1. BaCu4P2(10-11) surface (space group R-3m, rhombohedral), slab thickness = 3.4 Å: GGA-PBEsol work function φ 3.33 eV
2. YAlC (space group Cmcm), (110) surface, 9.7 Å film: r²SCAN work function φ 3.17 eV
3. CoIn6Bi2(10-10) surface (space group P-62m, hexagonal), slab thickness = 20.7 Å: LDA work function φ 4.48 eV
4. Au9Sn(100) surface (space group C2/m, monoclinic), slab thickness = 9.3 Å: LDA work function φ 5.04 eV
5. WPt2Ge3(110) surface (space group Pmc21, orthorhombic), slab thickness = 10.1 Å: HSE work function φ 4.74 eV
6. FePtNi2(100) surface (space group I4/mmm, tetragonal), slab thickness = 5.5 Å: r²SCAN work function φ 4.79 eV
7. IrPTe (space group P21/c), (001) surface, 9.1 Å film: LDA work function φ 4.92 eV
8. selenium(001) surface (space group Cmcm, orthorhombic), slab thickness = 11.3 Å: GGA-PBEsol work function φ 4.75 eV [measured: Se (grey, P3121): work function 5.9 eV]
9. La2YNi2B2N3(100) surface (space group I4/mmm, tetragonal), slab thickness = 7.3 Å: GGA-PBEsol work function φ 2.87 eV
10. Nb2Co(101) surface (space group I4/mcm, tetragonal), slab thickness = 5.7 Å: r²SCAN work function φ 4.13 eV
11. Ti4SbN2S(11-20) surface (space group P-6m2, hexagonal), slab thickness = 7.9 Å: r²SCAN+D3(BJ) work function φ 3.81 eV
12. hcp ruthenium(10-11) surface (space group P63/mmc, hexagonal), slab thickness = 8.2 Å: GGA-PBEsol work function φ 5.08 eV [measured: Ru (P63/mmc): work function 4.6 eV (polycrystal)]
13. Mg2Rh3In(100) surface (space group Cmmm, orthorhombic), slab thickness = 11.0 Å: r²SCAN+D3(BJ) work function φ 4.40 eV
14. HfRuPdGa (space group I-4m2), (100) surface, 4.2 Å film: GGA-PBEsol work function φ 4.10 eV
15. NiAu4Zn3(110) surface (space group P4/mmm, tetragonal), slab thickness = 4.4 Å: AM05 work function φ 4.73 eV
16. EuCdSn(10-10) surface (space group P63mc, hexagonal), slab thickness = 4.2 Å: GGA-PBEsol work function φ 3.83 eV
17. Sc2RuBi(110) surface (space group P4/mmm, tetragonal), slab thickness = 4.6 Å: LDA work function φ 4.25 eV
18. YNi2B2C (space group I4/mmm), (100) surface, 3.5 Å film: LDA work function φ 4.49 eV
19. NiAuSn4(101) surface (space group P4/mmm, tetragonal), slab thickness = 14.9 Å: GGA-PBEsol work function φ 4.25 eV
20. UNi2 (space group P63/mmc), (10-10) surface, 8.4 Å film: GGA-PBEsol work function φ 3.63 eV
21. TaAuAl (space group P4/nmm), (001) surface, 8.7 Å film: r²SCAN (remark: doubtful) work function φ 4.49 eV
22. VFe2Pt2, (001) film, about 8 Å thick ({110} on the underlying tetragonal axes), with Ni for the outermost Pt: vdW-DF-C09 (remark: doubtful) work function φ 4.23 eV
23. V3Ru(110) surface (space group Fm-3m, cubic), slab thickness = 6.3 Å: HSE work function φ 4.81 eV
24. ordered TiNiGe0.5Si0.5(010) surface (space group Pmc21, orthorhombic), slab thickness = 14.0 Å: GGA-PBEsol work function φ 4.00 eV
25. Ti3W2Zn(110) surface (space group P4/mmm, tetragonal), slab thickness = 9.0 Å: r²SCAN+SOC work function φ 4.72 eV
26. ScNbRuRh(110) surface (space group F-43m, cubic), slab thickness = 13.4 Å: vdW-DF-cx work function φ 4.33 eV
27. Ti4SnN2O(11-20) surface (space group P-6m2, hexagonal), slab thickness = 7.6 Å: HSE work function φ 3.42 eV
28. Hf2Au3(100) surface (space group P4/nmm, tetragonal), slab thickness = 8.8 Å: HSE work function φ 3.89 eV
29. Hf4VC5, (001) thin film, approximately 11 Å thick, {100} in cubic notation, with germanium replacing the outermost carbon: r²SCAN work function φ 4.33 eV
30. In3BiTe4 (space group I4/mmm), (100) surface, 6.2 Å film: HSE (remark: doubtful) work function φ 4.27 eV
31. Mg3Sc3Pd2Au(10-10) surface (space group P-62m, hexagonal), slab thickness = 12.4 Å: HSE12 work function φ 3.51 eV
32. Ag3Te (space group P63/mmc), (10-11) surface, 10.6 Å film: AM05 work function φ 4.47 eV